Calculated properties

compound  space group  case  theory  remark  result
beta-Ga2O3  C2/m  Cl on O's site next to Li on Ga's site, charge +1, spin 1, on the Ga site with 4 O at a mean 1.84 Å and the O site with 3 Ga at a mean 1.91 Å, about Cs symmetry, nucleus: Ga with 4 O at 1.82 to 1.89 Å, 1.89 Å from the atom with the most spin, mean of 2 alike  r2SCAN on HSE06 geometries  -  Voronoi atomic spin population ρ -0.006 electrons
Nb3Al  Pm-3n  freestanding 1.5-nm-thick (100)-oriented thin film, 11 atomic layers, both faces Al/Nb-terminated  RPBE on rescaled r2SCAN geometries  functionals differ widely on its moments  highest atom-resolved magnetic moment 0.00 μB
SiH3Cl* dissociation into SiH2Cl* and H* on Si-terminated TaSi2(10-12) with 7.9 preadsorbed Br atoms per nm²  -  1.53 nm² cell  r2SCAN+rVV10//rev-vdW-DF2  the same calculation in rev-vdW-DF2 missed its lab check on clean surfaces' barriers; the surface itself rearranges; an adsorbed state may be short-lived; the layer has a lower arrangement that the search missed; may include a further rebuilding of the surface  forward activation barrier from the adsorbed reactant 1.10 eV
amorphous indium gallium zinc oxide with an atomic ratio of In:Ga:Zn = 5:1:3  -  O atom (bonded to 4 In; to 3 In and 1 Zn without the defect; 4.00 Å from the defect) at an O vacancy (charge +2; the missing O was bonded to 2 In and 2 Zn; nearest metals In at 2.1 Å, Zn at 2.4 Å, In at 2.6 Å, Zn at 2.8 Å and Zn at 2.8 Å)  r2SCAN  such values missed their lab check; a learned potential made the glass; includes a lasting rearrangement of the glass; the sign means little, as η is near 1  oxygen-17 quadrupolar coupling C_Q 2.52 MHz; asymmetry parameter η of the electric field gradient tensor 0.98
bare AlN (10-10) substrate  -  surface N atom (bonded to 3 Al, and to C of the adsorbate; 0.1 Å above the adsorbate-free surface's top heavy atom) beside intact adsorbed CF2, coverage 1.08 per nm²  r2SCAN+rVV10  at best metastable, as a reacted form is lower  minimum N–Al bond length 1.87 Å; longest N-Al bond distance 1.96 Å; r(N_surf–C_ads) 1.50 Å
bare GaAs(110)  -  recoil ejection of As from the surface, kick 50° from the outward normal at a random open azimuth to the As atom, which has 3 As-Ga bonds to the surface and is outermost, 1.35 nm² cell at 0 K  r2SCAN molecular dynamics  not checked against measurements  outward E_kin of As after escape (estimate for 10.06 eV recoil) 0.54 eV; outward E_kin of As after escape (estimate for 12.99 eV recoil) 2.78 eV
bond cleavage in Si2H6* giving SiH3SiH2* + H* on Si-terminated C54-TiSi2(111) after preadsorption of 15.4 F atoms nm⁻²  -  1.36 nm² cell  r2SCAN+rVV10//rev-vdW-DF2  the same calculation in rev-vdW-DF2 missed its lab check on clean surfaces' barriers; the layer has a lower arrangement that the search missed; the surface itself rearranges; counts from the reactant's rearranged layer; the top may be too high, as its layer is in a higher form than the reactant's; may include a further rebuilding of the surface  E_a,app (from the gas-phase reactant) 1.18 eV
Si2N2O  Cmc21  Bi on Si's site, in its lowest form at each charge  HSE06  a doubtful state; the supercell may bias an open shell's anisotropy; not checked against measurements  (0/-1) charge transition level above the VBM at -1.5% hydrostatic volume change 2.544 eV; (0/-1) charge transition level above the VBM at +1.5% hydrostatic volume change 2.426 eV; defect level E(0/-1) − E_v, (001) biaxial strain of -2% 2.712 eV; defect level E(0/-1) − E_v, (001) biaxial strain of +2% 2.359 eV; Fermi level above E_V at which the stable charge state changes between 0 and -1, at -1% strain under uniaxial stress along [100] 2.536 eV; Fermi level above E_V at which the stable charge state changes between 0 and -1, at +1% strain under uniaxial stress along [100] 2.417 eV
baddeleyite-type HfO2  -  N-Ta pair (N_O–Ta_Hf), on the O site with 3 Hf neighbours at a mean 2.08 Å, net spin 1 μB at charge +3 and 0 μB at charge +2, in a metastable form at charge +3  DD-r2SCAN  one charge is never the lowest (negative U); the pair isn't bound at some charges; the host also self-traps holes; such values missed their lab check  vertical PL energy, valence band hole captured by the defect at q = +2 0.42 eV; Franck-Condon photoionization energy for hole release from charge +3 3.17 eV
first intermediate in the aqueous cleavage of the Si-N bond of SiH(OH)2-NHSiH3 (a cluster model of silicon nitride) by F⁻ with NH4⁺  -  3 further explicit waters, etchant at 1 mol/L, its parts already together, associative path; at this point: adduct  B3LYP-D4/C-PCM  -  internuclear distance of the scissile Si–N bond to the leaving group 1.739 Å; length of the new Si-F bond 1.783 Å; angle subtended at the central atom by the added group and the leaving group 90 degrees
Cu-for-Ta substitution in amorphous Ta39Al14N47  -  mean over sites  RPBE on r2SCAN geometries  not checked against measurements; a learned potential made the glass; some hops differ from the host atom's; sites were chosen for an easy hop of the host's atom  vacancy binding energy, E_b, with a neighbouring Ta vacancy (positive if attractive) -0.45 eV; difference in vacancy-mediated diffusion activation energy from Ta self-diffusion, taken as barrier difference less vacancy binding energy -0.70 eV
stibnite Sb2S3  Pnma  Zr substitutional on Sb (Zr_Sb), on the 4c site with 5 S neighbours at a mean 2.70 Å  DD-RSH-CAM  a lower state may be missing; less sure for a partly filled d or f shell; this method missed its lab check  transition level (+/−) above E_v 1.41 eV; transition level (+/−) below E_c 0.40 eV
zinc-blende ZnS  F-43m  Pb on Zn's site, net spin 0 μB at charge +2 and 1 μB at charge +1  r2SCAN  such values missed their lab check  PL FWHM (0 K, electron capture, initial charge +2) 0.32 eV
monoclinic ZrO2  P21/c  Au substitutional on Zr (Au_Zr), charge 0, spin 1/2, about C1 symmetry, nucleus: Zr with 7 O at 2.06 to 2.25 Å, 4.77 Å from the atom with the most spin  PBEsol on HSE06 geometries  this charge is never the stable one; the isotropic part lacks core polarization  ⁹¹Zr dipolar hyperfine term T (A∥ = a_iso + 2T) -0.70 MHz
gallium- and lanthanum-codoped wurtzite AlN, with 4.17% and 4.17% of cation sites occupied, respectively  -  stress-free, one quasi-random Al44Ga2La2N48 cell, uniform polarization reversal through the layered hexagonal structure  r2SCAN+rVV10  this method missed its lab check; real films switch at far lower fields  forward intrinsic coercive field (maximum-slope estimate from the switching path) 33.7 MV/cm; E_c (intrinsic, max. path slope, backward) 33.9 MV/cm
short-circuited Mo(110)/Pca2_1-HfO2(001)/Mo(110) heterostructure  -  8 cation planes thick, bcc Mo strained to fit the film, abrupt single-domain model, polarization counted from cubic fluorite, with 1/2 O added and 1/2 H added for each outermost cation at its top interface, at the top electrode  r2SCAN+rVV10  this method missed its lab check; includes any change in the interface's bonding  ferroelectric modulation of the electron barrier height (polarisation away from minus towards the electrode) 0.24 eV; screening length λ_eff 0.019 Å
Cu  Fm-3m  random substitution of copper by indium, 5.8 per 100 lattice sites, atoms at rest, averaged over directions  r2SCAN + Kubo-Greenwood on PBEsol geometries  -  residual resistivity ρ_0 3.9 μΩ-cm; residual electrical resistivity normalized by defect concentration 0.68 μΩ cm per % of sites
non-crystalline In-Ga oxide of metal composition In:Ga = 2:1  -  Ga atom (bonded to 5 O; 2.74 Å from the defect) at interstitial H (charge +1; as a hydroxyl; nearest metals In at 2.5 Å, In at 2.7 Å, Ga at 2.7 Å, In at 2.7 Å and In at 2.9 Å)  HSE06 on r2SCAN geometries  such values missed their lab check; a learned potential made the glass  C_Q (e²qQ/h) of ⁷¹Ga -11.9 MHz
IrAl  Pm-3m  vacancy-assisted Sc migration, on Ir's site, paired with a vacancy of Ir  r2SCAN  this method missed its lab check; the ideal crystal is unstable in this method; may not be converged with the cell's size; an upper bound  extrinsic diffusion activation energy (fixed vacancy concentration) 4.75 eV
extra C atom at an interstitial site near the amorphous Al2O3/amorphous InGaZn4O7 interface  -  2.0 Å into the amorphous Al2O3 from interface 2, bonded to 1 Al + 2 O at charge +2, bonded to 2 Al + 1 O at charge 0, Fermi level at the VBM of amorphous InGaZn4O7, against graphite  HISS  one site in one model; includes a wider rearrangement of the stack; not converged with the cell's size; not checked against measurements  formation energy, charge state +2 -2.48 eV
β-Si3N4(0001) with surface group densities of 6.0 nm⁻² for NH2 and 6.0 nm⁻² for NH  -  etch step (*N)2SiF2 + HF(g) + MeOH(g) → (*N)SiF3 + *NH + CH3OH(g) (HF breaking the Si-N back bond, with MeOH as the proton's relay; once the site has reacted with 1 HF; the site also has a dative bond to *NH2), 1.50 nm² cell  transition-state theory on rev-vdW-DF2//r2SCAN+rVV10  r2SCAN+rVV10 missed its lab check on barriers; a higher saddle may lie on the way; a lower path may exist  log₁₀[k(25 °C)/s⁻¹] for reaction from the adsorbed complex -9.7; log₁₀[k(250 °C)/s⁻¹] for reaction from the adsorbed complex 0.1; log₁₀[k(600 °C)/s⁻¹] for reaction from the adsorbed complex 5.4
grain-boundary diffusion of Al in the bcc Mo Σ13 (510)[001] symmetric tilt boundary  -  -  RPBE  the same calculation in r2SCAN missed its lab check  substitutional Al energy relative to the most stable Al site there 0.00 eV; energy of substitutional Al paired with an Mo-site vacancy, relative to the lowest-energy Al state there 1.07 eV; relative energy of the Al interstitial or interstitialcy, referenced to the most stable Al state there 0.75 eV
transition state of the gas-phase ligand exchange Ta((CH3)3CN)(N(CH3)2)3 + SiH2Cl2 → Ta((CH3)3CN)(N(CH3)2)2Cl + SiH2ClN(CH3)2  -  singlet path, step 1 of 2  ωB97X-D3(BJ)  -  Si-N bond distance (bond that forms during the reaction) 2.64 Å; Mayer bond order (MBO) of the Si–N bond created during the reaction 0.17
Ge atom inserted into amorphous AlN  -  charge +1, Fermi level at mid-gap, mean over cells' lowest sites  HSE06 on r2SCAN geometries  not checked against measurements; a learned potential made the glass; charge or spin leaves the guest in some cells  solution energy (atomic Ge reference) -1.66 eV